According to r²SCAN, Ag substituting for Pb (11-fold site) in Ba3Pb5 (Cmcm) (1 in 20) has a substitution energy of 1.07 eV.
At the PET-OMat-S (machine-learned potential) level, arsenic-site tin in tetragonal Ca2ZnNAs (P4/mmm) (1 of 6 replaced) shows a substitution energy of 1.29 eV.
According to PBEsol, sulfur-site selenium in orthorhombic Y3InS (Cmcm) (1 of 6 replaced) has a substitution energy of 0.85 eV.
According to r²SCAN+SOC, zinc-site tin (next to 4 Mg and 8 Pt) in tetragonal MgPt4Zn3 (I4/mmm) (1 of 15 replaced) (remark: doubtful: it includes the strain energy of another functional's geometry) has a substitution energy of 0.40 eV.
According to r²SCAN, W substituting for Mo in Zr2MoCu (Fm-3m) (1 in 8) has a substitution energy of 0.45 eV.
At the PET-OMat-S (machine-learned potential) level, palladium-site zinc (site 3 of 3) in vysotskite (palladium monosulfide) (1 of 16 replaced) shows a substitution energy of -0.14 eV.
According to PBEsol, aluminum-site cobalt in L12 trinickel aluminide (1 of 8 replaced) has a substitution energy of 1.92 eV.
At the PBEsol level, Sb substituting for Si in Ag2ZnSiTe4 (I-42m) (1 in 5) shows a substitution energy of 0.58 eV.
At the r²SCAN+D3(BJ)-ATM level, mercury-site copper (site 3 of 3) in monoclinic Hg3Zn3SeTe5 (Pm) (1 of 6 replaced) shows a substitution energy of 0.42 eV.
At the SevenNet-0+D3(BJ) (machine-learned potential) level, Mg substituting for In (next to 4 Sb) in InAlPSb (R3m) (1 in 8) shows a substitution energy of -0.66 eV.
According to BEEF-vdW, selenium-site molybdenum in beta-indium(II) selenide (1 of 16 replaced) has a substitution energy of 5.35 eV.
According to HSE06, zinc-site silver (site 3 of 3) in tetragonal SrZn11 (I4_1/amd) (1 of 22 replaced) has a substitution energy of -0.01 eV.